Simulation summary

harmonic transition-state theory on rev-vdW-DF2 run on bond-breaking step MoOF4* → MoF4* + oxygen adatom on molybdenum (110) with a preadsorbed CO density of 10.7 nm⁻², A = 1.12 nm² (remark: this method missed its lab check on clean surfaces' barriers; a ligand has nearly left the adsorbed molecule; the barrier may be far too high, as the path may not begin at the reactant's lowest pose; the saddle has no imaginary mode on a rigid slab; may be too fast, as any rise to the separated fragments isn't counted) finished: log10 of the forward rate constant in s⁻¹ (200 °C) = 5.9, log10 of the forward rate constant in s⁻¹ (300 °C) = 7.0, log10 of the forward rate constant in s⁻¹ (400 °C) = 7.9
dielectric-dependent r2SCAN hybrid on r2SCAN geometries run on Si (space group Fd-3m), Si-site Be at a full 60° dislocation, Burgers vector 1/2⟨110⟩, line along ⟨110⟩, glide plane (111), core structure: glide set, with a 5/7 ring and its core atoms paired along the line, one defect per 15.4 Å of line (remark: the same calculation in r2SCAN missed its lab check) finished: binding energy to the dislocation (positive if they attract, Fermi level at mid-gap, charge 0 at the core and -2 in the bulk) = 0.91 eV
DD-PBE0 on HSE06 geometries run on zinc-blende Si0.5Ge0.5, technetium incorporated on the silicon sublattice (TcSi), an ordered alloy, charge 0, spin 1/2, about D2d symmetry, nucleus: Si with 4 Ge at 2.40 Å, 7.85 Å from the atom with the most spin, mean of 8 alike (remark: the isotropic part lacks core polarization) finished: isotropic ²⁹Si hyperfine coupling a = 0.60 MHz, axial ²⁹Si hyperfine coupling b (A∥ = a + 2b) = 0.07 MHz
LAK on r2SCAN geometries run on amorphous Ga-Zn oxide (Ga:Zn = 5:1), Ga atom (bonded to 4 O; 3.96 Å from the defect) at interstitial H (charge -1; as H on metal; nearest metals Ga at 1.5 Å, Zn at 2.0 Å, Ga at 3.0 Å, Ga at 3.3 Å and Ga at 3.3 Å) (remark: such values missed their lab check; a learned potential made the glass; usually not the lowest form at this charge; includes a lasting rearrangement of the glass) finished: quadrupole coupling C_Q of ⁷¹Ga = 16.3 MHz
DD-RSH-CAM run on GaAl7N8 (space group Cm), K on Al's site, an ordered alloy, on the 2a site with 4 N neighbours at a mean 1.90 Å (remark: a lower state may be missing) finished: zero phonon line (electron capture at charge -1) = 3.12 eV, relaxation energy (electron capture at charge -1) = 0.87 eV, mean phonon energy (electron capture at charge -1) = 71 meV, lower bound on the Huang Rhys factor (electron capture at charge -1) = 12.3, classical barrier to nonradiative capture (electron capture at charge -1) = 1.46 eV, emission peak if radiative (electron capture at charge -1) = 2.25 eV
r2SCAN meta-GGA run on 3C-SiC, carbon–carbon defect pair (CSi–CSi), 3C polytype, charge +2, Cs symmetry, local vibrational mode: the 2nd highest of 6 (remark: the structure may be metastable in r2SCAN; may lie within the host's longitudinal optical band) finished: harmonic wavenumber = 1008 cm-1, harmonic wavenumber (¹³C in place of ¹²C at both of the defect's C) = 988 cm-1
G0W0@ωB97X-D3(BJ)//ωB97X-D3(BJ) run on gaseous [LiH]2, name: lithium hydride dimer finished: binding energy of occupied level 1 (counted from the highest, with levels of like energy grouped) = 8.4 eV
HSE06 hybrid DFT run on β-Ga2O3 (space group C2/m), lithium–vacancy defect pair (LiGa–VO), charge +1, spin 1/2, on the Ga site with 4 O at a mean 1.84 Å and the O site with 3 Ga at a mean 1.91 Å, about C1 symmetry, nucleus: O with 3 Ga at 1.86 to 1.90 Å, 2.9 Å from the atom with the most spin finished: isotropic ¹⁷O hyperfine coupling a = -4.04 MHz, axial ¹⁷O hyperfine coupling b (A∥ = a + 2b) = -5.03 MHz, quadrupole coupling eQVzz/h of ¹⁷O = 6.11 MHz, field-gradient asymmetry η = 0.27, net spin on the atom (in its Voronoi cell) = 0.025 electrons, net s spin on the atom (in its PAW sphere) = 0.001 electrons
r2SCAN+rVV10//rev-vdW-DF2 run on Ni(CH2CHCH2)Cp adsorbed on Ni/Si-terminated NiSi(111) precovered with 4.3 I per nm², A = 1.16 nm² (remark: the same calculation in rev-vdW-DF2 missed its lab check on clean surfaces) finished: formation energy (against Ni(CH2CHCH2)Cp(g)) = -0.99 eV
LAK on r2SCAN+rVV10 geometries run on γ-InSe (R3m) doped with Zn on 2% of the In sites (3.4×10²⁰ cm⁻³), 3D bulk layered phase, charge-neutral ordered dopants, site bonded to 3 Se and 1 In, lower half of its layer along z, undoped r2SCAN+rVV10 cell, 3m dopant site, no spin-orbit (remark: not checked against measurements; another form is close in energy, and other methods may prefer it) finished: number of free holes per dopant = 1
LC-ωPBE-D3(BJ)/SMD//B3LYP-D4 run on oxidation of the Si–Ge linkage in the SiGe model compound Si(OH)3–Ge(GeH3)3 with AcOOH in H2O, microsolvated by 3 additional H2O, c(etchant) = 1 mol/L, oxidation in multiple steps (remark: this method missed its lab check; in ωB97M-V/SMD it lies below a neighboring minimum, so is no barrier from that side) finished: Gibbs energy of the second transition state relative to the separated reactants (H transfer, 25 °C) = 59.3 kJ/mol
transition-state theory on RPBE with PBEsol's prefactor run on one adsorbed Co atom on a (0001)-oriented Ti substrate compressed by 1.5% along both in-plane directions (remark: not checked against measurements; functionals disagree on its spin) finished: rate per path of hopping in the easiest direction (25 °C) = 5e+08 s⁻¹, rate per path of hopping in the easiest direction (100 °C) = 2.8e+09 s⁻¹, rate per path of hopping in the easiest direction (250 °C) = 2e+10 s⁻¹, rate per path of hopping in the easiest direction (400 °C) = 6.1e+10 s⁻¹
LAK on r2SCAN geometries run on amorphous mixed oxide of indium, gallium and zinc in the atomic proportions 5:1:6, Zn atom (bonded to 3 O at 1.82 to 2.06 Å), melt-quench model no. 5, without defects (remark: such values missed their lab check; a learned potential made the glass; the sign means little, as η is near 1) finished: quadrupole coupling C_Q of ⁶⁷Zn = 52.2 MHz
DD-PBE0 on HSE06 geometries run on monoclinic HfO2 (space group P21/c), Ti on Hf's site next to interstitial O, charge -1, spin 1/2, about C1 symmetry (remark: this charge is never the stable one) finished: net spin on all the Hf atoms = -0.04 electrons, net spin on all the O atoms = 1.04 electrons, net spin on all the Ti atoms = 0.00 electrons
HISS run on bixbyite In2O3, manganese incorporated on the indium sublattice (MnIn), In site with 6 O ligands, mean bond length 2.19 Å, net spin moment 3 μB when the charge is +1 and 4 μB when it is 0, metastable geometry at charge +1 (remark: the host also self-traps holes; such values missed their lab check) finished: vertical emission energy if radiative (hole capture at charge 0) = 0.30 eV, vertical photoionization energy (hole release from charge +1) = 3.13 eV
r2SCAN meta-GGA run on hydrogen interstitial (H_i) in amorphous Sn-Zn oxide with Sn:Zn = 1:2, site mean, EF set to the CBM, μ = ½E(H2) (remark: a learned potential made the glass; not checked against measurements; some of its traps are shallow in r2SCAN, and may ionise in a larger cell) finished: formation energy (charge -1) = 0.56 eV, formation energy (charge -1, counting only the hydride at -1) = 1.15 eV
r2SCAN meta-GGA run on Mo2C (space group Pbcn), Si migration by the vacancy mechanism, on Mo's site, paired with a vacancy of Mo, axes a < c < b (remark: this method missed its lab check) finished: activation energy of diffusion at a fixed vacancy concentration = 2.17 eV
r2SCAN meta-GGA run on amorphous In-Zn mixed oxide with a molar In-to-Zn ratio of 1:5, Zn atom (bonded to 4 O; 2.53 Å from the defect) at an O vacancy holding two H (charge +2; as one H on metal and a hydroxyl; the missing O was bonded to 4 Zn; nearest metals Zn at 1.9 Å, Zn at 2.0 Å, Zn at 2.2 Å, Zn at 2.4 Å and Zn at 2.7 Å) (remark: not checked against measurements; a learned potential made the glass; without the cell's charged background, about 0.2 eV higher per unit of positive charge; with the core hole its sign may differ) finished: initial-state Zn 1s binding-energy shift (relative to its element's mean in the defect-free film) = -0.40 eV, initial-state Zn 1s binding-energy shift (relative to the same atom without the defect) = -0.12 eV
RPBE on r2SCAN geometries run on Ge-for-Zr substitution in amorphous ZrB2, average over sites (remark: not checked against measurements; a learned potential made the glass; some hops differ from the host atom's; sites were chosen for an easy hop of the host's atom) finished: binding energy to a neighbouring Zr vacancy (positive if they attract) = 0.17 eV
harmonic transition-state theory on RPBE//rev-vdW-DF2 run on the reaction Ti(N(CH3)2)3(Cp)* → Ti(CH3NCH2)(N(CH3)2)2(Cp)* + H* on Si/Ti-terminated C54-TiSi2(131) (axes a < b < c) (remark: a bond is so stretched that an adsorbate may be little more than its pieces; the barrier may be too low, as DFT didn't follow the whole path) finished: log10 of the backward rate constant in s⁻¹ (300 °C, per site at unit coverages) = 5.4
rev-vdW-DF2 run on α-cristobalite SiO2(101) with 4.9 single silanols per nm², band of the O-H stretch of OH bonded to Hf (the lower in wavenumber of 2 such; one mode per cell) at the reacting site before the step O-HfCl(OH)2* + H2O → O-Hf(OH)3* + HCl (earlier: HfCl4 binds at O-H and loses Cl as HCl, then H2O replaces the grafted group's Cl with OH, releasing HCl (twice)), 1.6 nm² cell (remark: such values missed their lab check in r2SCAN+rVV10) finished: harmonic wavenumber = 3682 cm-1
r2SCAN meta-GGA run on amorphous mixed oxide of indium, gallium and zinc in the atomic proportions 1:2:1, Ga atom (bonded to 5 O; 3.17 Å from the defect) at interstitial H (charge +1; as a hydroxyl; nearest metals Ga at 2.4 Å, Ga at 2.5 Å, Zn at 2.9 Å, In at 3.1 Å and Ga at 3.2 Å) (remark: such values missed their lab check; a learned potential made the glass) finished: quadrupole coupling C_Q of ⁷¹Ga = -21.4 MHz, field-gradient asymmetry η = 0.28
HSE06 ΔSCF on r2SCAN geometries run on amorphous In-Ga mixed oxide with a molar In-to-Ga ratio of 1:2, In atom (with a share of the trapped electrons; neighbours O at 2.10, 2.10 and 2.17 Å; nearest metal Ga at 2.50 Å; 4.76 Å from the defect) at interstitial H (charge -1; as a hydroxyl; nearest metals Ga at 2.3 Å, Ga at 2.4 Å, Ga at 2.6 Å, Ga at 3.0 Å and In at 3.3 Å) (remark: not checked against measurements; a learned potential made the glass; metals trap two of the electrons, and in HSE06 such forms are almost never as stable as charge +1; without the cell's charged background, about 0.2 eV higher per unit of positive charge) finished: core-level In 3d binding-energy shift (relative to its element's mean in the defect-free film) = -0.14 eV
r2SCAN meta-GGA run on amorphous mixed oxide of indium, gallium and zinc in the atomic proportions 1:3:2, O atom (bonded to 3 Ga; 1.80 Å from the defect) at an O vacancy (charge 0; the missing O was bonded to 3 Ga; nearest metals Ga at 1.6 Å, Ga at 2.5 Å, Zn at 2.6 Å, Ga at 2.6 Å and Ga at 3.3 Å) (remark: not checked against measurements; a learned potential made the glass; with the core hole its sign may differ) finished: initial-state O 1s binding-energy shift (relative to its element's mean in the defect-free film) = 0.44 eV, initial-state O 1s binding-energy shift (relative to the same atom without the defect) = -0.57 eV
DD-r2SCAN run on rhombohedral perovskite LaAlO3, calcium–nitrogen defect pair (CaLa–NO), ground-state configuration in each charge state (remark: rough, as the host's stress is far from linear; depends on the cell's size; its two charges lie on unlike sites or axes; not checked against measurements) finished: pressure coefficient of the transition level's height above the valence band (+4/+3) = -18 meV/GPa, pressure coefficient of the transition level's depth below the conduction band (+4/+3) = 9 meV/GPa
r2SCAN ΔSCF run on InP, niobium incorporated on the indium sublattice (NbIn), charge +2, atom: P with 1 Nb at 2.40 Å and 3 In at 2.66 Å, 2.4 Å from the defect (remark: such values missed their lab check, which had only other elements; one k-point can split like atoms by about 0.3 eV) finished: core-level P 2p binding-energy shift (relative to the perfect crystal) = 0.63 eV, initial-state part of the P 2p shift (relative to the perfect crystal) = 0.65 eV, final-state (screening) part of the P 2p shift (relative to the perfect crystal) = -0.02 eV
RPBE//r2SCAN+rVV10 run on otherwise clean InN(10-10) surface, reaction SiH4(g) + NH2* → NH(SiH3)* + H2(g) (exchange with a surface group; the molecule's Si atom gives one of its own H atoms to the leaving group, and takes the surface's) at a surface In atom, co-adsorbed H on an adjacent N, slab supercell with 1.61 nm² surface area per side (remark: not checked against measurements; the surface rearranged as it relaxed) finished: reaction energy (from the separated reactants to the separated products) = -0.01 eV
r2SCAN+rVV10 on rev-vdW-DF2 geometries run on clean wurtzite ZnO(10-10), ordered monolayer of the phosphonic acid C10H6F17O3P (R-PO(OH)2 → RPO3H* + H*, R = 1H,1H,2H,2H-perfluorodecyl, H* on a surface anion), areal density 2.98 nm⁻², 1-molecule supercell (remark: not checked against measurements) finished: reaction energy per molecule (from the uncoated surface and the gas, negative if favourable) = -4.37 eV
r2SCAN meta-GGA run on an O vacancy near the interface of HfO2/SiO2 on Si0.5Ge0.5(001) strained to Si, 1.1 Å into the amorphous SiO2 from interface 1, the upper (001) face of Si0.5Ge0.5 against SiO2, total charge 0, reaction: Si-Si + H2O → Si-OH + H-Si (remark: one path at one site in one model; may include a change elsewhere in the stack; not checked against measurements) finished: energy of the initial state relative to the neutral site alone and H2O in the gas = -0.27 eV, energy of the transition state relative to the neutral site alone and H2O in the gas = 0.23 eV, energy of the final state relative to the neutral site alone and H2O in the gas = -2.47 eV
LC-ωPBE-D3(BJ)/SMD//B3LYP-D4 run on acidic Zr–O hydrolysis (cluster: Zr(OH)3-OZr(OH)3, model for: ZrO2, etchant: aq. H3O⁺), no further explicit solvent waters, etchant at 1 M, hydrolysis pathway (remark: this method missed its lab check; the metal has fewer neighbors than in many solids, so may react far more easily than its film; the metal may hold too few waters; with so few waters the barrier may be far off; ωB97M-V's barriers on metals are below measured ones; forms with a further bridge, which can be much lower, were left out) finished: Gibbs energy barrier at 25 °C (largest rise from the reactants or any minimum reached first) = 57.7 kJ/mol, log10 of the Eyring rate per bond in s⁻¹ (25 °C, 1 mol/L of etchant) = 2.7
r2SCAN+rVV10 on rev-vdW-DF2 geometries run on unmodified iridium (111), ordered monolayer of the sulfonic acid C8H18O3S (R-SO3H → RSO3* + ½ H2, R = octyl), areal density 4.49 nm⁻², 2-molecule supercell (remark: not checked against measurements; a thicker slab probably binds a little more strongly) finished: reaction energy per molecule (from the uncoated surface and the gas, negative if favourable) = -1.79 eV
rev-vdW-DF2 run on F in-diffusion saddle point for the Si termination of ZrSi2(021), axes c < a < b, the most weakly bound atom of an adsorbed layer of 4.9 F atoms/nm² (3 per cell), with the others left on the surface, between its most stable site up to 2.58 Å deep and that 2.58 to 5.16 Å deep (remark: the saddle leads to a state with another adatom moved) finished: vibrational frequency of F in the fixed host (lower of two modes across the path) = 196 cm⁻¹, vibrational frequency of F in the fixed host (higher of two modes across the path) = 445 cm⁻¹